Computed values

clean Ru(0001), one impact of a neutral 25 eV Cl atom, normal incidence, impact line 0.77 Å from a top Ru atom and 1.30 Å from another Ru atom 2.0 Å below the top, slab at 0 K | r²SCAN molecular dynamics (remark: one trajectory, not a mean) | Cl projectile depth at deepest penetration (from the topmost host atom, positive downward) -0.96 Å | minimum over time of the distance from the projectile to the nearest Ru atom 1.47 Å | largest kinetic energy acquired by a recoiling Ru atom of the target 10.34 eV